First-principles data

* Cd3O2S (space group Cc), Zn substituting for Cd (next to 3 O), 1 in 18: DD-r²SCANH calculated widest band gap in the vicinity of the Fermi level 1.456 eV, calculated E_LUMO − E_HOMO 1.456 eV
* Sn2Ge2SSe7 (space group P3m1, #156), neutral Ge on the Se site (site 1 of 7), 36-atom host supercell: r²SCAN0 (remark: doubtful: a label or description may not fit the structure that was computed) calculated widest band gap in the vicinity of the Fermi level 0.886 eV, calculated E_LUMO − E_HOMO 0.886 eV
* Pb4Sn2S3Se3 (space group Pmm2, #25), neutral vacant Pb site (site 2 of 4), 24-atom host supercell: HSE06 calculated widest band gap in the vicinity of the Fermi level 0.341 eV, calculated E_LUMO − E_HOMO 0.000 eV
* In4Al3P4As3 (space group Cm), Se substituting for As (site 2 of 3), 1 in 9: HSE06 calculated widest band gap in the vicinity of the Fermi level 1.553 eV, calculated E_LUMO − E_HOMO 0.000 eV